First-principles data

## beta-Ga2O3, defect pair of sulfur replacing oxygen and the gallium vacancy, charge 0, spin 1/2, on the Ga site with 4 O at a mean 1.84 Å and the O site with 3 Ga at a mean 1.87 Å, about C1 symmetry, nucleus: O with 3 Ga at 1.92 to 1.98 Å, 2.4 Å from the atom with the most spin
r²SCAN on HSE06 geometries results
remark: a lower, rearranged state exists
net spin on the atom (in its Voronoi cell): 0.220 electrons

## a-In–Ga–Zn–O with cation ratio In:Ga:Zn = 3:1:1, O atom (bonded to 3 In and 1 Zn; to 2 In and 2 Zn without the defect; 2.54 Å from the defect) at an O vacancy (charge +2; the missing O was bonded to 4 In; nearest metals In at 2.2 Å, In at 2.4 Å, In at 2.5 Å, In at 2.8 Å and Zn at 3.3 Å)
r²SCAN results
remark: not checked against measurements; a learned potential made the glass; includes a lasting rearrangement of the glass; without the cell's charged background, about 0.2 eV higher per unit of positive charge; with the core hole its sign may differ
initial-state O 1s binding-energy shift (relative to its element's mean in the defect-free film): -0.27 eV
initial-state O 1s binding-energy shift (relative to the same atom without the defect): 0.02 eV

## gas-phase reaction IrO2 → IrO + O
a collision-limit estimate on CCSD(T)//PBE0-D3(BJ) with Lindemann falloff results
remark: not checked against measurements; the program warned about an electronic state; spin-orbit coupling is treated only roughly
log10 of an upper bound on the rate constant in s⁻¹ (300 °C, in 100 Pa of N2): -40.3

## B out-diffusion at the ferromagnetic Ni(100) surface, 1.8 B atoms/nm², from its most stable site 2.15 to 4.3 Å deep to that up to 2.15 Å deep
rev-vdW-DF2 results
remark: not checked against measurements; a whole plane shifted sideways, so it may depend on the slab's size; the saddle leads to a state with a displaced host atom
overall barrier (without zero-point energy): 0.89 eV
zero-point correction to the barrier: -0.05 eV
rate prefactor (300 °C): 1.1e+13 s⁻¹

## the gas-phase protolysis Zr(NH2)Cl3 + NH3 → Zr(NH2)2Cl2 + HCl
ωB97X-D3(BJ) results
Zr-N distance (new bond in the first product): 2.01 Å
Zr-N Mayer bond order (new bond in the first product): 1.10
Hirshfeld charge on the Zr in the first product: 0.71 e
H-Cl distance (new bond in the second product): 1.28 Å
H-Cl Mayer bond order (new bond in the second product): 0.99

## amorphous In-Ga-Zn oxide (In:Ga:Zn = 2:3:1), O atom (bonded to 1 In, 1 Ga and 2 Zn; 3.81 Å from the defect) at an O vacancy (charge 0; the missing O was bonded to 1 In and 2 Ga; nearest metals In at 1.3 Å, Ga at 1.8 Å, Ga at 2.4 Å, In at 3.3 Å and Zn at 3.5 Å)
HSE06 on r²SCAN geometries results
remark: such values missed their lab check; a learned potential made the glass; the sign means little, as η is near 1
quadrupole coupling C_Q of ¹⁷O: -2.66 MHz

## S diffusion along the coincidence interface of Mo(001) with TiN(001), matched at 8:9 surface cells, rotated by 45°, TiN strained by -0.7% and -0.7%
PBEsol results
remark: the same calculation in r2SCAN missed its lab check; an idealized interface
migration barrier of the pair of substitutional S and a vacancy on Mo sites (along [010]): 2.04 eV
migration barrier of the pair of substitutional S and a vacancy on Mo sites (along [-100]): 2.04 eV
migration barrier of the S interstitial or interstitialcy (along [010]): 1.46 eV
migration barrier of the S interstitial or interstitialcy (along [-100]): 1.46 eV

## hydroxylated (111) surface of bixbyite Y2O3 with 3.1 bridging OH groups per nm², following adsorption of 0.5 HCl per nm², removal of one surface atom as H2O(g), 1.94 nm² cell
rev-vdW-DF2//r²SCAN+rVV10 results
remark: not checked against measurements; an upper bound
removal energy (at the easiest site found, with any ligands taken from the surface): 2.00 eV